Ba₃(BO₃)P (P6₃/mmc), Vac_Ba defect, Wyckoff 4f, x = 1/3, y = 2/3, z = 0.6 / r2SCAN with HSE06 band edges (remark: further charges may be stable) / trap level Et − Ev (-/2-): 0.55 eV / trap depth Ec − Et (-/2-): 1.72 eV
CaGe4O9 (C2), self-trapped hole / r2SCAN meta-GGA / trapping energy E_trap: 1.00 eV / level energy relative to the VBM (E − E_VBM): 2.45 eV / lattice distortion energy: 1.45 eV / barrier height for site-to-site hopping: 0.11 eV
cadmium zinc telluride CdZnTe₂ (R3m), In_Cd defect, growth conditions giving the lowest defect formation energy / r2SCAN+rVV10 with HSE06 band edges (remark: further charges may be stable) / formation energy with the Fermi level at midgap: 0.10 eV
blossite (copper pyrovanadate), (110) surface plane, top layer 3 O (out of CuVO₄), then CuVO (out of CuVO₄) and V, from the bulk band edges / HSE06 hybrid DFT / VBM depth below vacuum: 8.83 eV
θ-alumina, Hf_Al–Hf_Al / PBE0 (remark: the host may rearrange around Hf_Al–Hf_Al(-1)) / Eb (energy released on pairing) for (Hf_Al–Hf_Al)⁻ from Hf_Al⁻ + Hf_Al⁰: 0.93 eV
Ca₄Ni₂Zn₃ intermetallic (C2/m), (010) surface plane, top layer Ca₄Ni₂Zn₃, then Ca₄Ni₂Zn₃ / r2SCAN meta-GGA / mean in-plane tensile surface stress: 0.7 N/m
NbPd₂ intermetallic (Immm), dilute Sn dopant / r2SCAN meta-GGA (remark: it replaces Pd) / solution enthalpy at the solid solubility limit: 0.19 eV / change in volume on solute incorporation: 6.2 Å³ per solute atom
PbTiO3 (C2/c), N on O's site, site 8f at 0.1 0.44 0.92, in the growth that favours it most / r2SCAN with HSE06 band edges / formation energy with the Fermi level at midgap: 2.65 eV
HgGa₄Sb₄Te (R3m), Vac_Hg defect / HSE06 hybrid DFT / acceptor ionization energy (0/-): 0.02 eV / trap depth Ec − Et (0/-): 0.55 eV / trap level Et − Ev (-/2-): 0.08 eV / trap depth Ec − Et (-/2-): 0.49 eV
Heusler Ru₂MnGa (110) (Fm3̄m), top layer Ru₂MnGa, then Ru₂MnGa / r2SCAN meta-GGA / magnetic moment within the atomic spheres of the uppermost Mn atoms: 3.63 μB
bixbyite indium oxide, vacancy-assisted diffusion of substitutional Ge on In sites, q = -2 / RPA+ on r2SCAN's orbitals (remark: this method missed its lab check) / 3D migration barrier: 2.21 eV
CsFe₃(SeO₃)₂F₆ (101̄2) (P3̄m1), top layer F, then O, from the bulk band edges / HSE06 hybrid DFT / VBM depth below vacuum: 8.63 eV